Simulation summary

When rhombohedral C7Ta4V3 (R-3m) is calculated with DFT-PBEsol, the bulk modulus K is 329 GPa.

When CuCoS2 (P21/m) is calculated with DFT-PBEsol, the bulk modulus K is 117 GPa.

We ran PET-MAD-S 1.6 (machine-learned potential) on KPbF2Br (Cmcm) and found that its bulk modulus K is 26 GPa.

We ran DFT-r2SCAN on Al2SnTe (I-42d) and found that its bulk modulus K is 47 GPa.

We ran Stillinger-Weber (force field) on orthorhombic CdHg2STe2 (Imm2) and found that its bulk modulus K is 47 GPa.

We ran DFT-PBEsol on MgYPt2 (Fm-3m) and found that its bulk modulus K is 121 GPa.

We ran PET-OMat-S (machine-learned potential) on orthorhombic CGaNb3 (Cmcm) and found that its bulk modulus K is 181 GPa.

We ran PET-MAD-S 1.6 (machine-learned potential) on monoclinic AsPd3Pt (C2/m) and found that its bulk modulus K is 157 GPa.

We ran r2SCAN+D3(BJ) on monoclinic NbPtS3Se (Pm) and found that its bulk modulus K is 45 GPa.

We ran MACE-MPA-0 (machine-learned potential) on V7Sn (I4/mmm) and found that its bulk modulus K is 163 GPa.

When cubic RhSbY (F-43m) is calculated with DFT-PBEsol, the bulk modulus K is 110 GPa.

When ZrSn2S5Se (Cm) is calculated with rVV10, the bulk modulus K is 34 GPa.